First-principles data

Ga₃InNP₂As (Pmm2, no. 25), -1.5% (001) biaxial strain by PBEsol -> minimum optical phonon frequency ω_min at the Γ point (imaginary modes negative) 70.70 cm^-1
AuSrBaAs (F-43m, no. 216) by r2SCAN -> electron effective mass 0.16 mₑ
Ni₂Mn (Fd-3m, no. 227) by PBEsol (remark: not the ground state) -> compression modulus 179 GPa
InSc₂CdN (P4/mmm, no. 123) by r2SCAN -> E_f -0.8 eV/atom
ZnCd₅Se₂S₂Te₂ (Cm, no. 8) by PBEsol -> electron effective mass 0.07 mₑ
Pb₂SrO₂Cl₂ (C2/m, no. 12) by rVV10 -> V/N 24 Å³/atom
SnNi₂Au₂Sb (I4mm, no. 107) by r2SCAN -> minimum optical phonon frequency ω_min at the Γ point (imaginary modes negative) 49.78 cm^-1
CuLuGe (P6₃mc, no. 186) by BEEF-vdW -> V/N 18 Å³/atom